Calculated properties

formula	space group	system	functional	result
Ba3CaCo2Na2N2	Fmmm	-	SevenNet-0 (machine-learned potential)	formation energy -0.11 eV per atom
Zr5InPb3	P6_3/mcm, no. 193	substitutional Na on the Zr site (7-fold site), 1/20 substitution	SevenNet-0 (machine-learned potential)	substitution energy 0.95 eV